crystal, symmetry, theory, E(VB) − E(VB−1) [eV]
CsPbYI6, "P312, trigonal", r2SCAN+rVV10, 0.30
CaGeO3, C2/c, r²SCAN, 0.19
Ba4GaTaO8, "Cmmm, orthorhombic", r²SCAN, 0.00
KYHgSe3, "Cmcm, orthorhombic", r2SCAN+rVV10, 0.02
KTlMgBr4, P21/m, r2SCAN+rVV10, 0.00
Ba6Bi3P, "P2_1/c, monoclinic", r2SCAN+rVV10, 0.00
Ba2Pt3O8, "C2/m, monoclinic", r²SCAN, 0.49
BaAg4Te3, "P4/mmm, tetragonal", r2SCAN+rVV10, 0.00
Ag2SnCl4, "I4_1/amd, tetragonal", r2SCAN+rVV10, 0.00
BaSrYBiO6, "F-43m, cubic", r²SCAN, 0.00
PbHg2O4, "C2/m, monoclinic", r²SCAN, 0.24
CuBSe2, "Pna2_1, orthorhombic", r²SCAN, 0.11